Calculations on C<sub>24</sub>H<sub>20</sub>N<sub>6</sub>O<sub>2</sub> (P-1) with r2SCAN+rVV10 yield an electrons per atom (filled shells, C 2p) of 2.6, a band centre from the valence band top (filled shells, C 2p) of -5.56 eV, an electrons per atom (filled shells, H 1s) of 0.6, a band centre from the valence band top (filled shells, H 1s) of -6.55 eV, an electrons per atom (filled shells, O 2p) of 4.7 and a band centre from the valence band top (filled shells, O 2p) of -4.84 eV. With r2SCAN, we obtain for rubidium copper manganese selenide (RbCuMnSe<sub>2</sub>) (I-4m2) an electrons per atom (filled shells, Se 4p) of 5.1 and a band centre from the valence band top (filled shells, Se 4p) of -3.07 eV. Calculations on Na3Tl3CaI8 (R-3m) with r2SCAN+rVV10 yield an electrons per atom (filled shells, Tl 6s) of 2.0, a band centre from the valence band top (filled shells, Tl 6s) of -4.08 eV, an electrons per atom (filled shells, Tl 6p) of 0.9, an electrons per atom (filled shells, I 5p) of 5.5 and a band centre from the valence band top (filled shells, I 5p) of -1.65 eV. Calculations on lanthanum manganese platinum phosphide (La<sub>2</sub>MnPt<sub>7</sub>P<sub>3</sub>) (I-4m2) with r2SCAN yield an electrons per atom (filled shells, La 5d) of 2.1, a band centre from the Fermi level (filled shells, La 5d) of -3.67 eV, an electrons per atom (filled shells, La 4f) of 0.2, a band centre from the Fermi level (filled shells, La 4f) of -2.55 eV, an electrons per atom (filled shells, Mn 3d) of 5.4 and a band centre from the Fermi level (filled shells, Mn 3d) of -3.18 eV. Calculations on hafnium zirconium ruthenium boride (Hf<sub>2</sub>ZrRu<sub>5</sub>B<sub>2</sub>) (P4/mbm) with r2SCAN yield an electrons per atom (filled shells, Hf 5d) of 2.8, a band centre from the Fermi level (filled shells, Hf 5d) of -2.46 eV, an electrons per atom (filled shells, Zr 4d) of 3.0, a band centre from the Fermi level (filled shells, Zr 4d) of -2.43 eV, an electrons per atom (filled shells, Ru 4d) of 7.3 and a band centre from the Fermi level (filled shells, Ru 4d) of -2.48 eV. With r2SCAN+rVV10, we obtain for barium zinc antimonide (BaZn<sub>3</sub>Sb<sub>3</sub>) (P6<sub>3</sub>/m) an electrons per atom (filled shells, Ba 5p) of 6.0, a band centre from the Fermi level (filled shells, Ba 5p) of -13.59 eV, an electrons per atom (filled shells, Zn 3d) of 10, a band centre from the Fermi level (filled shells, Zn 3d) of -7.22 eV, an electrons per atom (filled shells, Sb 5s) of 1.8 and a band centre from the Fermi level (filled shells, Sb 5s) of -9.08 eV. Calculations on HoGa (Cmcm) with r2SCAN yield an electrons per atom (filled shells, Ho 5d) of 1.9, a band centre from the Fermi level (filled shells, Ho 5d) of -1.67 eV, an electrons per atom (filled shells, Ga 4s) of 1.1, a band centre from the Fermi level (filled shells, Ga 4s) of -6.24 eV, an electrons per atom (filled shells, Ga 4p) of 2.4 and a band centre from the Fermi level (filled shells, Ga 4p) of -1.90 eV. With r2SCAN, we obtain for Sc<sub>3</sub>Se<sub>2</sub>S<sub>2</sub> (C2/m) an electrons per atom (filled shells, Sc 3d) of 1.7, an electrons per atom (filled shells, Se 4p) of 4.8, a band centre from the Fermi level (filled shells, Se 4p) of -4.35 eV, an electrons per atom (filled shells, S 3p) of 4.8 and a band centre from the Fermi level (filled shells, S 3p) of -4.28 eV. With r2SCAN, we obtain for Y2Ir5GaB2 (P4/mbm) an electrons per atom (filled shells, Ga 4p) of 2.4, a band centre from the Fermi level (filled shells, Ga 4p) of -3.91 eV, an electrons per atom (filled shells, B 2p) of 2.5 and a band centre from the Fermi level (filled shells, B 2p) of -4.96 eV. Calculations on the Y-Ag-Zn-In compound YAgZnIn (F-43m) with r2SCAN yield an electrons per atom (filled shells, Y 4d) of 2.6, a band centre from the Fermi level (filled shells, Y 4d) of -2.67 eV, an electrons per atom (filled shells, Ag 4d) of 9.7, a band centre from the Fermi level (filled shells, Ag 4d) of -5.70 eV, an electrons per atom (filled shells, Zn 3d) of 9.9 and a band centre from the Fermi level (filled shells, Zn 3d) of -7.92 eV. Calculations on sodium thallium gallium bromide (NaTl<sub>2</sub>GaBr<sub>4</sub>) (P2/m) with r2SCAN+rVV10 yield an electrons per atom (filled shells, Tl 6s) of 1.9, a band centre from the valence band top (filled shells, Tl 6s) of -4.64 eV, an electrons per atom (filled shells, Tl 6p) of 0.8, an electrons per atom (filled shells, Ga 4s) of 1.9, a band centre from the valence band top (filled shells, Ga 4s) of -3.45 eV and an electrons per atom (filled shells, Ga 4p) of 0.9. Calculations on BaGaSbO5 (C2/c) with r2SCAN yield an electrons per atom (filled shells, Ba 5p) of 5.9, a band centre from the valence band top (filled shells, Ba 5p) of -9.65 eV, an electrons per atom (filled shells, Ga 4s) of 0.5, a band centre from the valence band top (filled shells, Ga 4s) of -5.47 eV, an electrons per atom (filled shells, Ga 4p) of 0.8 and a band centre from the valence band top (filled shells, Ga 4p) of -3.12 eV. Calculations on yttrium vanadium tin germanide (YV<sub>6</sub>Sn<sub>4</sub>Ge<sub>2</sub>) (P6/mmm) with r2SCAN yield an electrons per atom (filled shells, Y 4d) of 2.3, a band centre from the Fermi level (filled shells, Y 4d) of -2.41 eV, an electrons per atom (filled shells, V 3d) of 4.0, a band centre from the Fermi level (filled shells, V 3d) of -1.55 eV, an electrons per atom (filled shells, Sn 5s) of 1.4 and a band centre from the Fermi level (filled shells, Sn 5s) of -7.51 eV. With r2SCAN, we obtain for Li3TlPa4S12 (Im-3) an electrons per atom (filled shells, S 3p) of 4.5 and a band centre from the valence band top (filled shells, S 3p) of -1.46 eV. With r2SCAN, we obtain for the Ta-Rh-Au compound Ta<sub>2</sub>RhAu (P4mm) an electrons per atom (filled shells, Ta 5d) of 3.9, a band centre from the Fermi level (filled shells, Ta 5d) of -2.87 eV, an electrons per atom (filled shells, Rh 4d) of 8.3, a band centre from the Fermi level (filled shells, Rh 4d) of -2.91 eV, an electrons per atom (filled shells, Au 5d) of 9.5 and a band centre from the Fermi level (filled shells, Au 5d) of -5.74 eV. With r2SCAN, we obtain for the La-Au-Zn compound La<sub>3</sub>Au<sub>3</sub>Zn (C2/m) an electrons per atom (filled shells, La 5d) of 2.3, a band centre from the Fermi level (filled shells, La 5d) of -2.18 eV, an electrons per atom (filled shells, La 4f) of 0.2, a band centre from the Fermi level (filled shells, La 4f) of -2.03 eV, an electrons per atom (filled shells, Au 5d) of 9.6 and a band centre from the Fermi level (filled shells, Au 5d) of -4.99 eV. With r2SCAN, we obtain for K<sub>2</sub>Y(CO<sub>3</sub>)(PO<sub>4</sub>) (P2<sub>1</sub>/m) an electrons per atom (filled shells, P 3p) of 1.1, a band centre from the valence band top (filled shells, P 3p) of -5.19 eV, an electrons per atom (filled shells, O 2p) of 4.9 and a band centre from the valence band top (filled shells, O 2p) of -2.75 eV. With r2SCAN, we obtain for francium lead fluoride (Fr<sub>6</sub>PbF<sub>8</sub>) (R-3) an electrons per atom (filled shells, Pb 6s) of 1.9, a band centre from the valence band top (filled shells, Pb 6s) of -4.71 eV, an electrons per atom (filled shells, Pb 6p) of 0.8, a band centre from the valence band top (filled shells, Pb 6p) of -2.99 eV, an electrons per atom (filled shells, F 2p) of 5.8 and a band centre from the valence band top (filled shells, F 2p) of -1.72 eV. With r2SCAN+rVV10, we obtain for C<sub>9</sub>H<sub>6</sub>O<sub>4</sub> (P2<sub>1</sub>/c) an electrons per atom (filled shells, C 2p) of 2.5, a band centre from the valence band top (filled shells, C 2p) of -5.92 eV, an electrons per atom (filled shells, H 1s) of 0.6, a band centre from the valence band top (filled shells, H 1s) of -6.24 eV, an electrons per atom (filled shells, O 2p) of 4.3 and a band centre from the valence band top (filled shells, O 2p) of -4.92 eV. With r2SCAN, we obtain for the Mg-In-Ga compound MgIn<sub>4</sub>Ga (Pmmm) an electrons per atom (filled shells, Ga 4p) of 1.8 and a band centre from the Fermi level (filled shells, Ga 4p) of -3.87 eV. With r2SCAN, we obtain for rhombohedral Zn<sub>3</sub>B<sub>7</sub>O<sub>13</sub>Cl boracite an electrons per atom (filled shells, Zn 3d) of 10, a band centre from the valence band top (filled shells, Zn 3d) of -4.23 eV, an electrons per atom (filled shells, B 2p) of 1.1, a band centre from the valence band top (filled shells, B 2p) of -5.58 eV, an electrons per atom (filled shells, O 2p) of 5.0 and a band centre from the valence band top (filled shells, O 2p) of -3.37 eV. With r2SCAN, we obtain for scandium bismuth arsenide (Sc<sub>5</sub>Bi<sub>2</sub>As<sub>2</sub>) (Cmce) an electrons per atom (filled shells, As 4s) of 1.6, a band centre from the Fermi level (filled shells, As 4s) of -11.71 eV, an electrons per atom (filled shells, As 4p) of 4.0 and a band centre from the Fermi level (filled shells, As 4p) of -3.78 eV. With r2SCAN, we obtain for the Sr-Ag-Ga compound Sr<sub>8</sub>AgGa<sub>2</sub> (C2/m) an electrons per atom (filled shells, Ag 4d) of 9.9, a band centre from the Fermi level (filled shells, Ag 4d) of -4.64 eV, an electrons per atom (filled shells, Ga 4s) of 1.7, a band centre from the Fermi level (filled shells, Ga 4s) of -5.54 eV, an electrons per atom (filled shells, Ga 4p) of 3.7 and a band centre from the Fermi level (filled shells, Ga 4p) of -0.87 eV. With r2SCAN, we obtain for K<sub>2</sub>Sc<sub>2</sub>P<sub>2</sub>O (I4/mmm) an electrons per atom (filled shells, O 2p) of 5.0 and a band centre from the valence band top (filled shells, O 2p) of -4.90 eV. With r2SCAN, we obtain for scandium iron germanide (ScFe<sub>6</sub>Ge<sub>6</sub>) (P6/mmm) an electrons per atom (filled shells, Ge 4p) of 3.0 and a band centre from the Fermi level (filled shells, Ge 4p) of -4.19 eV. With r2SCAN+U+rVV10, we obtain for Cu<sub>3</sub>Zn(OH)<sub>6</sub>Cl<sub>2</sub> (P-3m1) an electrons per atom (filled shells, Cu 3d) of 9.2, a band centre from the valence band top (filled shells, Cu 3d) of -3.41 eV, an electrons per atom (filled shells, Zn 3d) of 10, a band centre from the valence band top (filled shells, Zn 3d) of -4.38 eV, an electrons per atom (filled shells, O 2p) of 5.1 and a band centre from the valence band top (filled shells, O 2p) of -4.10 eV. With r2SCAN+U, we obtain for lead vanadium fluoride (Pb<sub>2</sub>VF<sub>8</sub>) (C2/m) an electrons per atom (filled shells, Pb 6s) of 1.9, a band centre from the valence band top (filled shells, Pb 6s) of -4.97 eV, an electrons per atom (filled shells, Pb 6p) of 0.6, a band centre from the valence band top (filled shells, Pb 6p) of -4.14 eV, an electrons per atom (filled shells, V 3d) of 2.7 and a band centre from the valence band top (filled shells, V 3d) of -3.98 eV. With r2SCAN+U, we obtain for Ni<sub>3</sub>Cr<sub>2</sub>V(PO<sub>4</sub>)<sub>6</sub> (R3) an electrons per atom (filled shells, Ni 3d) of 8.1, a band centre from the Fermi level (filled shells, Ni 3d) of -2.58 eV, an electrons per atom (filled shells, Cr 3d) of 4.0, a band centre from the Fermi level (filled shells, Cr 3d) of -2.91 eV, an electrons per atom (filled shells, V 3d) of 2.9 and a band centre from the Fermi level (filled shells, V 3d) of -4.89 eV. With r2SCAN+rVV10, we obtain for PrSCl (P21/c) an electrons per atom (filled shells, Pr 5d) of 1.7, an electrons per atom (filled shells, S 3p) of 4.7, a band centre from the valence band top (filled shells, S 3p) of -1.36 eV, an electrons per atom (filled shells, Cl 3p) of 5.5 and a band centre from the valence band top (filled shells, Cl 3p) of -2.95 eV. With r2SCAN, we obtain for titanium manganese gallium carbide (Ti<sub>2</sub>Mn<sub>4</sub>Ga<sub>3</sub>C<sub>3</sub>) (C2/c) an electrons per atom (filled shells, Ga 4p) of 2.4, a band centre from the Fermi level (filled shells, Ga 4p) of -3.63 eV, an electrons per atom (filled shells, C 2p) of 3.4 and a band centre from the Fermi level (filled shells, C 2p) of -4.51 eV. With r2SCAN, we obtain for Pt2CuGe4 (R-3m) an electrons per atom (filled shells, Ge 4p) of 2.6 and a band centre from the Fermi level (filled shells, Ge 4p) of -3.98 eV. With r2SCAN, we obtain for Mn2NiGe2 (Pmc21) an electrons per atom (filled shells, Mn 3d) of 5.7, a band centre from the Fermi level (filled shells, Mn 3d) of -2.93 eV, an electrons per atom (filled shells, Ni 3d) of 8.9, a band centre from the Fermi level (filled shells, Ni 3d) of -1.83 eV, an electrons per atom (filled shells, Ge 4s) of 1.5 and a band centre from the Fermi level (filled shells, Ge 4s) of -9.18 eV.